Simulation summary

optPBE-vdW predicts that Hf2TaIr intermetallic (P4/mmm) (remark: without LO-TO splitting) has a top zone-centre optical mode of 165 cm^-1.
PBEsol gives MgGa2SiN4 (I-42m) (at 9 GPa) a frequency of the lowest Γ-point optical mode (negative values denote imaginary frequencies) of 210.2 cm^-1, an average high-frequency dielectric constant of 5.062, an isotropically averaged refractive index n(λ → ∞) of 2.250 and a birefringence (n_e − n_o) of 0.022.